Relaxed structures from a DFT study of the etch step (*O)2SiF2 + HCl(g) + NH3(g) → (*O)SiClF2 + *OH + NH3(g) (HCl breaking the Si-O back bond, with NH3 as the proton's relay; once the site has reacted with 1 HF) on α-cristobalite SiO2(101) with 4.9 single silanols per nm²

They can include metastable forms, forms that only their symmetry keeps from distorting, and reference structures, such as a clean host or a free molecule. Many lattices were held, and may come from another functional. Learned potentials proposed many of the starting structures, and made any amorphous part.

A slab (1 Cl, 2 F, 20 H, 1 N, 63 O and 32 Si atoms), relaxed in r2SCAN+rVV10 with the first 40 atoms held:
119
Lattice="12.8567 0 0 -2.0524 12.6918 0 0 0 25" pbc="T T F"
H 7.08 2.814 6
H 3.353 5.987 6
H -0.375 9.16 6
H 8.755 12.333 6
H 1.73 0.184 6.474
H 10.859 3.357 6.474
H 7.132 6.53 6.474
H 3.405 9.703 6.474
O 5.86 1.102 7.332
O 2.133 4.275 7.332
O 11.262 7.448 7.332
O 7.535 10.621 7.332
Si 6.589 2.542 7.355
Si 2.862 5.715 7.355
Si -0.866 8.888 7.355
Si 8.264 12.061 7.355
Si 2.254 0.295 7.843
O 9.267 0.518 7.774
Si 11.383 3.467 7.843
O 5.539 3.691 7.774
Si 7.656 6.64 7.843
O 1.812 6.864 7.774
Si 3.929 9.813 7.843
O 10.941 10.037 7.774
O 0 2.816 7.898
O 9.129 5.989 7.898
O 5.402 9.162 7.898
O 1.675 12.335 7.898
Si 5.232 0.017 8.345
O 2.383 1.84 8.29
Si 1.505 3.19 8.345
O 11.512 5.013 8.29
Si 10.634 6.363 8.345
O 7.785 8.186 8.29
Si 6.907 9.536 8.345
O 4.058 11.358 8.29
O 7.806 2.577 8.414
O 4.078 5.75 8.414
O 0.351 8.923 8.414
O 9.481 12.096 8.414
Si 9.102 1.719 8.844
Si 5.381 4.894 8.847
O 10.408 2.667 8.869
O 6.679 5.853 8.861
Si 1.65 8.064 8.859
O 2.952 9.024 8.863
Si 10.777 11.238 8.852
O -0.77 12.188 8.866
O 1.548 3.833 9.823
O 10.661 7.035 9.811
O 6.958 10.157 9.825
O 5.263 0.611 9.855
O 8.851 1.116 10.331
O 5.224 4.286 10.332
O 10.548 10.681 10.348
O 1.465 7.499 10.36
H 5.357 11.934 10.76
O 0.057 2.21 11.233
O 9.128 5.462 11.221
Si 4.586 0.481 11.319
Si 0.867 3.61 11.266
Si 9.973 6.842 11.254
O 5.432 8.601 11.343
Si 6.245 9.993 11.267
O 5.224 11.25 11.429
O 1.801 11.743 11.431
O 3.541 1.689 11.575
O -0.146 4.833 11.562
O 8.993 8.078 11.585
Si 9.435 1.438 11.814
Si 5.704 4.557 11.856
Si 1.935 7.704 11.903
Si 11.049 10.907 11.872
O 10.863 0.734 11.998
O 9.609 3.022 12.05
O -0.34 10.264 12.042
O 7.168 3.925 12.142
O 3.403 7.081 12.138
O 5.819 6.133 12.158
O -1.661 12.474 12.243
Si 12.391 1.148 12.344
Si 8.717 4.347 12.325
O 2.036 9.27 12.286
O 5.745 0.676 12.433
O 2.007 3.621 12.417
O 11.134 6.804 12.382
Si 4.946 7.474 12.411
O 7.398 10.04 12.399
Si 1.184 10.626 12.437
Si 3.37 2.811 12.75
Si -0.402 5.931 12.727
Si 8.721 9.179 12.749
O 4.634 3.812 12.805
O 0.869 6.924 12.842
O 8.404 0.812 12.888
O 10 10.166 12.854
Si 6.95 0.523 13.457
O 12.539 1.867 13.788
O 8.992 4.925 13.818
O 5.126 8.005 13.927
O 1.295 11.168 13.967
H 9.918 4.924 14.108
O -0.774 5.169 14.12
O 3.312 2.134 14.223
H 6.024 8.199 14.224
O 8.365 8.444 14.156
F 4.825 11.832 14.214
H -0.388 4.295 14.266
H 8.819 7.622 14.371
H 0.494 11.581 14.376
H 0.093 1.329 14.502
H 2.518 1.632 14.518
F 6.67 1.569 14.623
H 2.417 12.091 15.15
H 4.518 1.06 15.324
Cl 1.413 0.148 15.628
N 4.448 0.171 15.841
H 3.481 0.15 16.233
H 5.183 0.08 16.534

A slab (2 F, 16 H, 63 O and 32 Si atoms), relaxed in r2SCAN+rVV10 with the first 40 atoms held:
113
Lattice="12.8567 0 0 -2.0524 12.6918 0 0 0 25" pbc="T T F"
H 7.08 2.814 6
H 3.353 5.987 6
H -0.375 9.16 6
H 8.755 12.333 6
H 1.73 0.184 6.474
H 10.859 3.357 6.474
H 7.132 6.53 6.474
H 3.405 9.703 6.474
O 5.86 1.102 7.332
O 2.133 4.275 7.332
O 11.262 7.448 7.332
O 7.535 10.621 7.332
Si 6.589 2.542 7.355
Si 2.862 5.715 7.355
Si -0.866 8.888 7.355
Si 8.264 12.061 7.355
Si 2.254 0.295 7.843
O 9.267 0.518 7.774
Si 11.383 3.467 7.843
O 5.539 3.691 7.774
Si 7.656 6.64 7.843
O 1.812 6.864 7.774
Si 3.929 9.813 7.843
O 10.941 10.037 7.774
O 0 2.816 7.898
O 9.129 5.989 7.898
O 5.402 9.162 7.898
O 1.675 12.335 7.898
Si 5.232 0.017 8.345
O 2.383 1.84 8.29
Si 1.505 3.19 8.345
O 11.512 5.013 8.29
Si 10.634 6.363 8.345
O 7.785 8.186 8.29
Si 6.907 9.536 8.345
O 4.058 11.358 8.29
O 7.806 2.577 8.414
O 4.078 5.75 8.414
O 0.351 8.923 8.414
O 9.481 12.096 8.414
Si 9.106 1.72 8.85
O 10.408 2.673 8.868
Si 5.379 4.893 8.851
O 6.679 5.85 8.862
Si 1.65 8.065 8.855
O 2.952 9.023 8.863
Si 10.778 11.237 8.851
O -0.771 12.19 8.865
O 1.522 3.854 9.813
O 10.651 7.039 9.809
O 6.957 10.149 9.828
O 5.274 0.619 9.851
O 8.902 1.124 10.35
O 5.205 4.295 10.339
O 10.558 10.674 10.346
O 1.452 7.505 10.357
H 5.383 11.974 10.755
O 0.026 2.234 11.226
Si 0.821 3.646 11.245
O 9.063 5.512 11.217
Si 9.935 6.875 11.241
Si 4.565 0.503 11.299
Si 6.226 10.013 11.266
O 5.408 8.624 11.366
O 5.201 11.268 11.389
O 1.732 11.785 11.382
O 3.53 1.732 11.515
O -0.193 4.867 11.545
O 8.973 8.131 11.55
Si 9.402 1.491 11.859
Si 5.659 4.569 11.873
Si 1.906 7.724 11.899
Si 11.039 10.922 11.873
O 9.568 3.083 12.045
O -0.352 10.285 12.085
O 10.837 0.833 12.169
O 7.125 3.952 12.167
O 5.767 6.146 12.173
O 3.369 7.104 12.154
O -1.688 12.497 12.208
Si 8.669 4.398 12.33
O 2.006 9.291 12.282
Si 12.4 1.184 12.371
O 1.969 3.674 12.386
O 11.088 6.834 12.378
Si 4.912 7.497 12.429
O 7.377 10.074 12.4
Si 1.183 10.67 12.417
O 5.68 0.67 12.452
Si 3.309 2.824 12.703
Si -0.445 5.964 12.714
Si 8.7 9.207 12.737
O 4.585 3.809 12.816
O 0.827 6.955 12.835
O 8.319 0.889 12.884
O 9.979 10.196 12.855
Si 6.887 0.522 13.488
O -0.189 1.85 13.833
O 8.954 4.991 13.816
O 5.08 8.02 13.947
O 1.37 11.333 13.892
O 2.958 2.094 14.116
H 9.879 4.972 14.108
O -0.816 5.212 14.112
O 8.358 8.445 14.132
H 0.722 1.792 14.159
H 5.97 8.242 14.249
F 4.863 11.796 14.161
H -0.389 4.368 14.3
H 8.777 7.596 14.309
H 3.583 1.46 14.481
H 1.421 10.743 14.647
F 6.57 1.533 14.66

A slab (1 Cl, 2 F, 20 H, 1 N, 63 O and 32 Si atoms), relaxed in r2SCAN+rVV10 with the first 40 atoms held:
119
Lattice="12.8567 0 0 -2.0524 12.6918 0 0 0 25" pbc="T T F"
H 7.08 2.814 6
H 3.353 5.987 6
H -0.375 9.16 6
H 8.755 12.333 6
H 1.73 0.184 6.474
H 10.859 3.357 6.474
H 7.132 6.53 6.474
H 3.405 9.703 6.474
O 5.86 1.102 7.332
O 2.133 4.275 7.332
O 11.262 7.448 7.332
O 7.535 10.621 7.332
Si 6.589 2.542 7.355
Si 2.862 5.715 7.355
Si -0.866 8.888 7.355
Si 8.264 12.061 7.355
Si 2.254 0.295 7.843
O 9.267 0.518 7.774
Si 11.383 3.467 7.843
O 5.539 3.691 7.774
Si 7.656 6.64 7.843
O 1.812 6.864 7.774
Si 3.929 9.813 7.843
O 10.941 10.037 7.774
O 0 2.816 7.898
O 9.129 5.989 7.898
O 5.402 9.162 7.898
O 1.675 12.335 7.898
Si 5.232 0.017 8.345
O 2.383 1.84 8.29
Si 1.505 3.19 8.345
O 11.512 5.013 8.29
Si 10.634 6.363 8.345
O 7.785 8.186 8.29
Si 6.907 9.536 8.345
O 4.058 11.358 8.29
O 7.806 2.577 8.414
O 4.078 5.75 8.414
O 0.351 8.923 8.414
O 9.481 12.096 8.414
Si 9.106 1.719 8.845
O 10.407 2.674 8.869
Si 5.374 4.892 8.851
O 6.682 5.84 8.866
Si 1.654 8.067 8.855
O 2.952 9.03 8.862
Si 10.778 11.236 8.853
O -0.772 12.191 8.863
O 5.319 0.62 9.846
O 1.507 3.853 9.815
O 10.609 6.995 9.829
O 6.966 10.175 9.815
O 8.913 1.102 10.334
O 5.138 4.298 10.331
O 10.575 10.67 10.349
O 1.492 7.516 10.361
H 5.178 11.765 10.678
Si 4.598 0.486 11.284
O 0.052 2.261 11.289
Si 0.855 3.672 11.277
Si 10.002 6.898 11.322
O 5.597 8.515 11.344
Si 6.29 9.973 11.27
O 1.775 11.764 11.326
O 5.183 11.158 11.428
O 3.545 1.693 11.496
O 9.134 5.536 11.461
O -0.134 4.891 11.62
O 9.04 8.154 11.626
Si 9.423 1.429 11.837
Si 5.672 4.489 11.848
Si 2.007 7.739 11.887
Si -1.765 10.917 11.865
O 7.144 3.827 11.969
O 10.868 0.776 12.14
O 9.595 3.018 12.067
O 3.478 7.123 12.1
O -0.297 10.275 12.053
O 5.829 6.044 12.229
O -1.617 12.502 12.173
O 2.094 9.309 12.273
O 5.707 0.641 12.445
Si 12.421 1.15 12.357
O 2.041 3.677 12.376
Si 8.641 4.298 12.363
O 11.23 6.924 12.366
Si 5.028 7.441 12.424
O 7.446 10.118 12.384
Si 1.236 10.665 12.382
Si 3.335 2.769 12.699
O 4.644 3.709 12.829
Si -0.339 6.024 12.771
Si 8.753 9.25 12.799
O 8.366 0.804 12.878
O 0.963 6.981 12.85
O 10.047 10.233 12.886
Si 6.918 0.471 13.473
O 1.403 11.375 13.843
O -0.243 1.742 13.879
O 5.192 7.998 13.929
O 8.739 4.559 13.957
H 0.683 1.885 14.141
O 2.936 1.993 14.078
O -0.608 5.297 14.186
H 6.087 8.188 14.245
O 8.357 8.572 14.204
F 4.858 11.753 14.163
H 3.36 1.148 14.268
H 9.029 5.389 14.431
F 6.659 1.503 14.643
H 1.532 10.803 14.605
H 9.866 3.583 14.749
H 8.97 7.993 14.709
H 11.408 2.82 14.809
H 11.625 5.811 14.766
N 10.636 3.221 15.371
Cl 10.023 6.488 15.777
H 10.958 4.047 15.885
H 10.268 2.525 16.014

A slab (2 F, 16 H, 63 O and 32 Si atoms), relaxed in r2SCAN+rVV10 with the first 40 atoms held:
113
Lattice="12.8567 0 0 -2.0524 12.6918 0 0 0 25" pbc="T T F"
H 7.08 2.814 6
H 3.353 5.987 6
H -0.375 9.16 6
H 8.755 12.333 6
H 1.73 0.184 6.474
H 10.859 3.357 6.474
H 7.132 6.53 6.474
H 3.405 9.703 6.474
O 5.86 1.102 7.332
O 2.133 4.275 7.332
O 11.262 7.448 7.332
O 7.535 10.621 7.332
Si 6.589 2.542 7.355
Si 2.862 5.715 7.355
Si -0.866 8.888 7.355
Si 8.264 12.061 7.355
Si 2.254 0.295 7.843
O 9.267 0.518 7.774
Si 11.383 3.467 7.843
O 5.539 3.691 7.774
Si 7.656 6.64 7.843
O 1.812 6.864 7.774
Si 3.929 9.813 7.843
O 10.941 10.037 7.774
O 0 2.816 7.898
O 9.129 5.989 7.898
O 5.402 9.162 7.898
O 1.675 12.335 7.898
Si 5.232 0.017 8.345
O 2.383 1.84 8.29
Si 1.505 3.19 8.345
O 11.512 5.013 8.29
Si 10.634 6.363 8.345
O 7.785 8.186 8.29
Si 6.907 9.536 8.345
O 4.058 11.358 8.29
O 7.806 2.577 8.414
O 4.078 5.75 8.414
O 0.351 8.923 8.414
O 9.481 12.096 8.414
Si 10.781 11.238 8.849
Si 9.105 1.72 8.851
O 10.407 2.673 8.868
Si 5.376 4.893 8.851
O 6.68 5.845 8.865
Si 1.65 8.066 8.851
O 2.953 9.024 8.864
O -0.771 12.192 8.864
O 5.303 0.627 9.844
O 1.495 3.849 9.817
O 10.653 7.011 9.821
O 6.962 10.14 9.837
O 8.896 1.131 10.348
O 5.161 4.312 10.341
O 1.449 7.499 10.345
O 10.592 10.66 10.343
H 5.273 11.828 10.808
Si 4.572 0.476 11.276
O 0.02 2.25 11.275
Si 0.824 3.655 11.273
O 9.076 5.483 11.263
Si 9.966 6.838 11.266
O 5.499 8.488 11.323
Si 6.251 9.918 11.273
O 1.766 11.742 11.304
O 3.512 1.675 11.498
O 5.177 11.123 11.461
O -0.173 4.881 11.602
O 8.998 8.099 11.561
Si 9.407 1.446 11.862
Si 5.648 4.496 11.875
Si 1.938 7.715 11.875
Si -1.768 10.933 11.861
O 10.841 0.771 12.127
O 9.567 3.032 12.122
O 7.123 3.859 12.062
O 3.392 7.053 12.089
O -0.306 10.301 12.107
O 2.081 9.284 12.241
O -1.653 12.507 12.176
Si 8.646 4.341 12.33
O 5.777 6.053 12.282
O 5.679 0.628 12.44
Si 12.39 1.165 12.382
O 2.008 3.664 12.374
O 11.111 6.81 12.402
Si 4.926 7.426 12.412
O 7.387 9.968 12.429
Si 1.244 10.653 12.387
Si 3.3 2.755 12.7
Si 8.77 9.188 12.738
O 4.605 3.703 12.821
Si -0.394 5.987 12.777
O 0.862 7 12.838
O 10.02 10.209 12.843
O 8.328 0.793 12.866
Si 6.88 0.551 13.49
O 8.921 4.863 13.844
O 12.56 1.751 13.879
O 5.015 8.034 13.91
O 1.444 11.3 13.873
O 2.932 1.994 14.09
H 8.609 5.742 14.087
H 0.603 1.923 14.191
O -0.535 5.327 14.243
H 5.869 8.336 14.236
O 8.569 8.402 14.157
H 3.34 1.142 14.28
F 4.78 11.871 14.264
H 11.538 4.793 14.41
H 2.144 10.918 14.411
F 6.609 1.655 14.582
H 9.237 8.542 14.833

A slab (1 Cl, 2 F, 20 H, 1 N, 63 O and 32 Si atoms), relaxed in r2SCAN+rVV10 with the first 40 atoms held:
119
Lattice="12.8567 0 0 -2.0524 12.6918 0 0 0 25" pbc="T T F"
H 7.08 2.814 6
H 3.353 5.987 6
H -0.375 9.16 6
H 8.755 12.333 6
H 1.73 0.184 6.474
H 10.859 3.357 6.474
H 7.132 6.53 6.474
H 3.405 9.703 6.474
O 5.86 1.102 7.332
O 2.133 4.275 7.332
O 11.262 7.448 7.332
O 7.535 10.621 7.332
Si 6.589 2.542 7.355
Si 2.862 5.715 7.355
Si -0.866 8.888 7.355
Si 8.264 12.061 7.355
Si 2.254 0.295 7.843
O 9.267 0.518 7.774
Si 11.383 3.467 7.843
O 5.539 3.691 7.774
Si 7.656 6.64 7.843
O 1.812 6.864 7.774
Si 3.929 9.813 7.843
O 10.941 10.037 7.774
O 0 2.816 7.898
O 9.129 5.989 7.898
O 5.402 9.162 7.898
O 1.675 12.335 7.898
Si 5.232 0.017 8.345
O 2.383 1.84 8.29
Si 1.505 3.19 8.345
O 11.512 5.013 8.29
Si 10.634 6.363 8.345
O 7.785 8.186 8.29
Si 6.907 9.536 8.345
O 4.058 11.358 8.29
O 7.806 2.577 8.414
O 4.078 5.75 8.414
O 0.351 8.923 8.414
O 9.481 12.096 8.414
Si 9.107 1.722 8.846
O 10.408 2.674 8.867
Si 5.378 4.892 8.854
O 6.678 5.849 8.862
Si 1.646 8.064 8.853
O 2.954 9.017 8.865
Si 10.782 11.237 8.853
O -0.773 12.194 8.863
O 5.292 0.619 9.848
O 1.525 3.856 9.811
O 10.647 7.041 9.808
O 6.946 10.129 9.844
O 8.916 1.132 10.349
O 5.197 4.293 10.343
O 1.401 7.493 10.339
O 10.592 10.672 10.352
H 5.32 11.904 10.842
O 0.03 2.235 11.218
Si 0.83 3.643 11.245
O 9.04 5.517 11.2
Si 9.934 6.866 11.239
Si 4.562 0.472 11.282
Si 6.231 9.952 11.287
O 1.765 11.741 11.346
O 5.449 8.544 11.381
O 3.501 1.68 11.488
O 5.185 11.182 11.468
O -0.188 4.856 11.553
O 8.974 8.12 11.569
Si 9.422 1.517 11.847
Si 5.645 4.519 11.886
Si 1.888 7.702 11.872
Si 11.078 10.932 11.878
O 9.591 3.107 12.038
O 3.346 7.037 12.04
O -0.317 10.31 12.126
O 10.844 0.842 12.179
O 7.127 3.916 12.15
O 5.746 6.085 12.24
O 2.033 9.262 12.248
O -1.673 12.51 12.203
Si 8.659 4.403 12.315
O 5.678 0.673 12.437
Si 12.411 1.191 12.369
O 1.983 3.656 12.382
O 11.082 6.812 12.377
Si 4.868 7.432 12.419
O 7.38 10.043 12.435
Si 1.237 10.655 12.443
Si 3.292 2.755 12.693
Si -0.446 5.953 12.721
Si 8.736 9.204 12.748
O 4.587 3.718 12.814
O 0.823 6.945 12.832
O 9.989 10.22 12.844
O 8.325 0.927 12.87
Si 6.873 0.695 13.484
O -0.181 1.858 13.831
O 8.929 5.014 13.798
O 5.032 7.946 13.935
O 1.472 11.308 13.901
H 0.738 1.819 14.141
O 2.92 1.981 14.077
H 9.853 5.002 14.097
O -0.828 5.201 14.116
O 8.481 8.476 14.185
H 3.333 1.13 14.272
H -0.4 4.359 14.309
H 8.692 7.538 14.257
F 4.876 12.042 14.314
H 4.257 8.34 14.42
F 6.572 1.816 14.546
H 1.987 10.768 14.552
H 6.271 10.704 14.94
H 6.463 9.061 15.054
N 6.143 9.899 15.552
Cl 3.167 9.468 15.696
H 5.085 9.806 15.729
H 6.662 10.025 16.415

A slab (2 F, 16 H, 63 O and 32 Si atoms), relaxed in r2SCAN+rVV10 with the first 40 atoms held:
113
Lattice="12.8567 0 0 -2.0524 12.6918 0 0 0 25" pbc="T T F"
H 7.08 2.814 6
H 3.353 5.987 6
H -0.375 9.16 6
H 8.755 12.333 6
H 1.73 0.184 6.474
H 10.859 3.357 6.474
H 7.132 6.53 6.474
H 3.405 9.703 6.474
O 5.86 1.102 7.332
O 2.133 4.275 7.332
O 11.262 7.448 7.332
O 7.535 10.621 7.332
Si 6.589 2.542 7.355
Si 2.862 5.715 7.355
Si -0.866 8.888 7.355
Si 8.264 12.061 7.355
Si 2.254 0.295 7.843
O 9.267 0.518 7.774
Si 11.383 3.467 7.843
O 5.539 3.691 7.774
Si 7.656 6.64 7.843
O 1.812 6.864 7.774
Si 3.929 9.813 7.843
O 10.941 10.037 7.774
O 0 2.816 7.898
O 9.129 5.989 7.898
O 5.402 9.162 7.898
O 1.675 12.335 7.898
Si 5.232 0.017 8.345
O 2.383 1.84 8.29
Si 1.505 3.19 8.345
O 11.512 5.013 8.29
Si 10.634 6.363 8.345
O 7.785 8.186 8.29
Si 6.907 9.536 8.345
O 4.058 11.358 8.29
O 7.806 2.577 8.414
O 4.078 5.75 8.414
O 0.351 8.923 8.414
O 9.481 12.096 8.414
Si 10.779 11.238 8.848
Si 9.106 1.719 8.851
O 10.408 2.672 8.867
Si 5.378 4.893 8.852
O 6.678 5.849 8.864
Si 1.649 8.066 8.855
O 2.953 9.023 8.864
O -0.77 12.19 8.864
O 1.533 3.857 9.81
O 10.626 7.027 9.817
O 6.976 10.143 9.829
O 5.285 0.614 9.852
O 8.906 1.11 10.346
O 5.185 4.306 10.342
O 10.56 10.672 10.339
O 1.445 7.515 10.359
H 5.394 11.944 10.742
O 0.039 2.225 11.206
Si 0.832 3.636 11.241
Si 4.589 0.474 11.304
O 9.079 5.501 11.274
Si 9.942 6.87 11.272
O 5.404 8.608 11.346
Si 6.247 9.989 11.262
O 5.216 11.243 11.382
O 1.782 11.741 11.377
O 3.538 1.686 11.529
O -0.181 4.851 11.549
O 8.983 8.125 11.599
Si 9.416 1.465 11.856
Si 5.657 4.539 11.876
Si 1.91 7.708 11.9
Si 11.054 10.925 11.859
O 9.569 3.055 12.049
O 10.859 0.81 12.148
O 7.122 3.907 12.123
O 3.381 7.089 12.124
O -0.342 10.266 12.06
O 5.768 6.112 12.223
O -1.648 12.5 12.186
O 2.014 9.269 12.321
Si 12.418 1.174 12.351
O 1.983 3.649 12.379
Si 8.659 4.362 12.35
O 11.122 6.828 12.378
Si 4.926 7.474 12.405
O 7.374 10.03 12.415
Si 1.186 10.652 12.412
O 5.702 0.636 12.46
Si 3.312 2.788 12.707
Si -0.43 5.943 12.726
O 4.591 3.769 12.819
O 0.852 6.927 12.843
Si 8.733 9.216 12.784
O 8.347 0.83 12.881
O 9.993 10.231 12.852
Si 6.918 0.445 13.479
O -0.178 1.843 13.813
O 8.846 4.887 13.865
O 5.233 7.977 13.921
O 1.339 11.352 13.877
H 0.737 1.805 14.132
O 2.95 2.059 14.118
O -0.78 5.189 14.123
F 4.887 11.688 14.103
H 9.741 5.088 14.171
O 8.607 8.534 14.24
H 4.973 8.87 14.168
H -0.438 4.297 14.26
H 3.531 1.361 14.437
H 7.802 8.04 14.43
H 1.035 10.863 14.645
F 6.613 1.401 14.696
